Calculated properties

When bulk GaAs (F-43m) in which Cd substitutes for 6.25% of the Ga (N_Cd = 1.4×10²¹ cm⁻³) (periodic neutral impurities, r2SCAN lattice of the undoped host, spin-orbit coupling neglected) is calculated with TASK on r²SCAN geometries (remark: the same calculation in HSE06 missed its lab check), the calculated band gap change of the undoped host at the same hole concentration in a jellium background is 0.013 eV, the increase in the absorption threshold energy on adding the same number of holes to the undoped host in jellium is 0.648 eV, the hole effective mass from the plasma frequency (undoped host in jellium, same p) is 0.429 m_0 and the unscreened ħω_p (undoped host, same hole concentration in jellium) is 2.10 eV.
When an oxygen self-interstitial in IGZO (InGaZnO₄) (space group P2/m) (q = 0 defect on the O lattice site whose nearest neighbours are 1 Ga (1.94 Å) and 3 In (2.21–2.23 Å), Ga/Zn row-ordered structure) is calculated with r2SCAN (remark: such values missed their lab check), the initial-state O 1s core-level shift ΔE_B with respect to the perfect crystal for the atom at 3.8 Å from the defect centre is 0.18 eV, the initial-state O 1s core-level shift ΔE_B with respect to the perfect crystal for the atom at 3.9 Å from the defect centre is -0.17 eV, the initial-state O 1s core-level shift ΔE_B with respect to the perfect crystal for the atom at 4.7 Å from the defect centre is -0.25 eV and the initial-state O 1s core-level shift ΔE_B with respect to the perfect crystal for the atom at 4.8 Å from the defect centre is -0.24 eV.
We ran transition-state theory with Eckart tunneling on PBE0-D3(BJ)//ωB97X-D3(BJ) on the formation of MoH(C₆H₆)(NH₂)(CO)₂ from Mo(C₆H₆)(CO)₂ and NH₃ by gas-phase oxidative addition (remark: the same calculation in ωB97M-V missed its lab check on rates; may be far slower at low pressure; the pair may be trapped as a complex) and found that its common logarithm of the high-pressure limiting rate coefficient in cm³ molecule⁻¹ s⁻¹ at 100 °C is -17.8, its common logarithm of the high-pressure limiting rate coefficient in cm³ molecule⁻¹ s⁻¹ at 200 °C is -16.9, its common logarithm of the high-pressure limiting rate coefficient in cm³ molecule⁻¹ s⁻¹ at 300 °C is -16.2 and its common logarithm of the high-pressure limiting rate coefficient in cm³ molecule⁻¹ s⁻¹ at 400 °C is -15.7.
When the isolated neutral N–Lu diatomic system (head-on impact, CM-frame energies, lowest electronic state obtained) is calculated with scalar-relativistic LDA (remark: not checked against measurements), the apsis of the collision at 1 eV is 1.358 angstrom, the apsis of the collision at 3 eV is 1.310 angstrom, the apsis of the collision at 10 eV is 1.197 angstrom, the apsis of the collision at 30 eV is 1.039 angstrom, the apsis of the collision at 100 eV is 0.839 angstrom and the apsis of the collision at 300 eV is 0.651 angstrom.
When an ordered monolayer of the phosphonic acid C12H11O3P (R-PO(OH)2 → RPO3H* + ½ H2, R = biphenyl-4-yl) on bare TiN(100) surface (grafting density 3.2 molecules/nm², 2 per simulation cell) is calculated with optB88-vdW on rev-vdW-DF2 geometries (remark: not checked against measurements; noisy by about 0.05 eV), the Φ_bare is 3.19 eV.
We ran r²SCAN-D4//ωB97X-D3(BJ) on dissociative electron ionisation of an isolated BiS molecule (products: Bi, S⁺, 2 e⁻) (remark: not checked against measurements) and found that its 0 K thermochemical limit for the reaction is 13.75 eV.
We ran PBEsol on HSE06 geometries on the model's 3 O atoms bonded to two Hf and one Si in the amorphous SiO2 on the channel's upper face in a stack of HfO₂/SiO₂/Si(001) (remark: atoms' shifts narrowly missed their lab check; one small model of the interface) and found that its mean ΔE_B(O 1s) (initial state, relative to mean E_B inside amorphous SiO₂ on the channel top surface) is 0.11 eV, its minimum O 1s core-level binding-energy shift (initial-state approximation, referenced to the mean inside the amorphous SiO₂ layer on the upper face of the channel) is -0.09 eV and its O 1s initial-state CLS, maximum (ref. mean line inside a-SiO₂ on top channel face) is 0.38 eV.
We ran optB88-vdW//rev-vdW-DF2 on CH3C(C)NC adsorbed on Al/Co-terminated CoAl(110) (remark: the same calculation in rev-vdW-DF2 missed its lab check; the program warned about an electronic state) and found that its E_f [CH₄(g)/NH₃(g)/H₂(g) reference] is 4.60 eV.
When substitutional As on the Si sublattice at an anti-phase boundary on (110) in silicon carbide (SiC) (space group F4̄3m) (after a lateral shift from the ideal structure, charge state +1) is calculated with r2SCAN (remark: not checked against measurements), the E_seg at the site nearest the fault plane, negative for binding is -0.988 eV.
When the gas-phase reaction SbH2(OMe) → SbH3 + HCHO is calculated with PBE0-D3(BJ) (remark: not checked against measurements), the ΔH‡ (298 K), one step is 228.3 kJ/mol and the S_TS − S_reactants at 298 K and 1 bar, single step is -3 J/(mol K).
When the reaction Al* + 3 F* + CH4(g) → AlF2(CH3)(g) + HF(g) at the added Al atom (originally bonded to 5 F) on α-AlF₃(011̄2) with an added AlF₃ monomer (1.92 nm² supercell) is calculated with rev-vdW-DF2//r²SCAN+rVV10 (remark: r2SCAN+rVV10 missed its lab check on which materials etch), the overall reaction energy per removed atom is 4.52 eV.
We ran r²SCAN ΔSCF on r²SCAN+rVV10 geometries on a C atom (bonded to 3 H and Al; one of 2 alike) of intact adsorbed AlMe2Cl on clean CoSi₂(111) surface with Si–Co–Si trilayer termination (areal coverage of 0.91 per square nanometer) (remark: not checked against measurements; at best metastable, as a reacted form is lower) and found that its C 1s XPS chemical shift vs. gas-phase Al(CH3)2Cl (its C bonded to 3 H and Al), corrected by adding the work function of the surface without the adsorbate is -2.11 eV, its initial-state part of the C 1s shift (relative to C bonded to 3 H and Al in gaseous AlMe2Cl, after adding the adsorbate-free surface's work function) is 0.06 eV and its final-state (screening) part of the C 1s shift (relative to C bonded to 3 H and Al in gaseous AlMe2Cl, after adding the adsorbate-free surface's work function) is -2.17 eV.